At the SevenNet-l3i5 (machine-learned potential) level, Cu2CrI6 (R3) (remark: doubtful: it includes the strain energy of another functional's geometry) shows a ΔEf of -0.35 eV per atom.
At the DFT-PBEsol level, RuCuO₃ (R-3) shows a density of 6.995 g/cm^3, a nearest-neighbor distance averaged over all atoms of 1.956 Å, a cell parameter a of 4.976 Å, a unit-cell edge length c of 14.12 Å and an average distance from the Ru site to its 6 nearest neighbors of 1.979 Å.
At the DFT-PBEsol level, Hf₂Ti₂Cd₂AlGa (Pmm2) shows a ΔEf of -0.25 eV per atom.
According to BEEF-vdW, Sn9Ge3Si8 (C2) (+2% uniaxial strain along [001], other dimensions held) has an E(ε) − E(0) of 2.775 meV atom⁻¹ and a uniaxial tensile stress (negative in compression) of 1.651 GPa.